DFT results

With vdW-DF2, we obtain for NH2 adsorbed on TiN(111), with a full layer of NH in the places of the next N (coverage 1.08 per nm², intact) (remark: an idealized termination; at best metastable, as a reacted form is lower in r2SCAN+rVV10; a bond of the surface opens) a shortest bond from adsorbate N to surface Ti of 1.95 Å.
Calculations on a Mo atom (in Cl4Mo; bonded to 4 Cl, and to O of the surface) of the adsorbed product of the step O-H* + MoCl5 → O-MoCl4* + HCl on hydroxylated α-Al2O3(0001), with 15.3 bridging OH per nm² (coverage 0.73 per nm²) with r2SCAN+rVV10 (remark: the product may have lower forms) yield a shortest bond length Mo-Cl of 2.32 Å, a longest bond length Mo-Cl of 2.35 Å, a bond length Mo-O (to the surface) of 1.71 Å and a height above the adsorbate-free surface's top heavy atom of 2.3 Å.
Calculations on an O atom (bonded to 1 In, 1 Ga and 1 Zn; 3.20 Å from the defect) at an O vacancy (charge 0; the missing O was bonded to 3 In; nearest metals In at 1.8 Å, In at 2.0 Å, In at 2.6 Å, Ga at 3.4 Å and Ga at 4.0 Å) in amorphous multicomponent oxide with In, Ga and Zn cations in a mole ratio of 1:2:1 with r²SCAN (remark: not checked against measurements; a learned potential made the glass; includes a lasting rearrangement of the glass; with the core hole its sign may differ) yield an initial-state O 1s binding-energy shift (relative to its element's mean in the defect-free film) of -0.65 eV and an initial-state O 1s binding-energy shift (relative to the same atom without the defect) of -0.05 eV.
With r2SCAN+rVV10, we obtain for trisilylamine adsorbed on fluorinated monoclinic ZrO2(-111), with 18.0 F per nm² (coverage 0.75 per nm², intact) (remark: the surface is metastable, as it has a lower form; a bond of the surface opens) a deformation energy of the surface of 0.23 eV, a deformation energy of the adsorbate of 0.11 eV, an interaction energy of the deformed adsorbate and surface of -0.98 eV and a nonlocal dispersion term of the adsorption energy of -0.38 eV.
Calculations on the N2 interstitial in amorphous InGaZnO4 with a low mass density of 5.53 g cm⁻³ (adjacent to a void, where the charge 0 state is an N2 molecule with no metal bound to either N, Fermi energy at the conduction band edge, relative to gaseous N2) with HSE (remark: a learned potential made the glass; not checked against measurements; without dispersion; one site in one model) yield a formation energy (charge 0) of 0.07 eV.
With transition-state theory on ωB97M-V//r2SCAN+rVV10, we obtain for AlCl3 adsorbed on amorphous SiO2 film surface with an areal OH density of 4.1/nm² (in-plane cell area 1.45 nm², pressure of the gas 10 Pa) (remark: not checked against measurements; one patch of a glass that a learned potential made; the reference surface relaxed to a lower form; the slab has a lower form) a log10 of the equilibrium fractional coverage by the intact molecule, ignoring reactions (250 °C) of 0.0.
Calculations on a Ga atom (bonded to 4 O; 2.97 Å from the defect) at interstitial H (charge -1; as H on metal; nearest metals Ga at 1.6 Å, Zn at 2.0 Å, Ga at 2.6 Å, Ga at 2.9 Å and Ga at 3.0 Å) in amorphous multicomponent oxide with In, Ga and Zn cations in a mole ratio of 1:3:2 with LAK on r2SCAN geometries (remark: such values missed their lab check; a learned potential made the glass; usually not the lowest form at this charge) yield a quadrupole coupling C_Q of ⁷¹Ga of -21.6 MHz.
With GGA-PBEsol, we obtain for a rutile TiO2 supercell (8 formula units) with 1 Be substituting for Ti and 2 F for O (energetically preferred among the configurations studied, no residual stress, space group No. 8 (Cm), a ≤ b (ideal rutile host axes), monodomain at 0 K with strain held fixed) (remark: the same calculation in r2SCAN+rVV10 missed its lab check; the cell is polar, so this may be a frozen ferroelectric's response; undoped rutile TiO2 comes out much too soft) a permittivity between fields of ±1 MV/cm (along c) of 98.8, a polarization induced by 1 MV/cm (along c) of 8.66 μC/cm² and an energy density stored at 1 MV/cm (along c) of 4.29 J/cm³.